Calculated properties

## CsMgI3 (P6_3/mmc)
HSE06 results
computed energy band gap: 4.05 eV
measured: band gap 4.8 eV (CsNiCl3 type, approximate value)

## CrSbO4 (P-421m)
r2SCAN+U results
heat of formation: -1.99 eV per atom